Calculated properties

With DD-PBE0 on HSE06 geometries, we obtain for the Cu-Mg pair (Cu(i)–Mg(Al)) in alpha-Al2O3 (charge -1, spin 1/2, about C3 symmetry, nucleus: Al with 3 O at 1.79 Å and 1 Cu at 2.12 Å, with the most spin) (remark: this charge is never the stable one; the isotropic part lacks core polarization) an isotropic ²⁷Al hyperfine coupling a of 1314 MHz and an axial ²⁷Al hyperfine coupling b (A∥ = a + 2b) of 37.2 MHz.
Calculations on the Li-Hf pair (Li(Al)–Hf(Al)) in AlN (charge 0, spin 1/2, about C1 symmetry, nucleus: Al with 4 N at 1.87 to 1.91 Å, 1.91 Å from the atom with the most spin) with PBEsol on HSE06 geometries (remark: the isotropic part lacks core polarization) yield an isotropic ²⁷Al hyperfine coupling a of -18.9 MHz and an axial ²⁷Al hyperfine coupling b (A∥ = a + 2b) of 0.90 MHz.